Computed values

| Crystal | Symmetry | Method | Bulk modulus [GPa] |
|---|---|---|---|
| Pt₁₀SnGe | P-1, triclinic | DFT-PBEsol | 244 |
| WC-type ZrTe | - | PET-OMAD-S (machine-learned potential) | 100 |
| HfRuSi | Pnma, orthorhombic | PET-OMAD-S (machine-learned potential) | 187 |
| HfTa₂C₃ | Immm, orthorhombic | DFT-PBEsol | 313 |
| Li₄OCl₂ | I4/mmm, tetragonal | DFT-PBEsol | 45 |
| Sn₄Pb₂SeTe₅ | P3m1, trigonal | DFT-PBEsol | 47 |
| Ir₅Au | P4/mmm, tetragonal | DFT-PBEsol | 327 |
| MgZnGa₄O₈ | F-43m, cubic | DFT-PBEsol | 181 |
| CaPtN | P4₂/mmc, tetragonal | SevenNet-l3i5 (machine-learned potential) | 94 |
| AgTlTe | P4/nmm, tetragonal | MACE-MPA-0 (machine-learned potential) | 25 |
| CsAuH3 | I4/mmm | DFT-PBEsol | 15 |
| HgAg₂SiTe₄ | I-42m, tetragonal | PET-OMat-S+D3(BJ) (machine-learned potential) | 45 |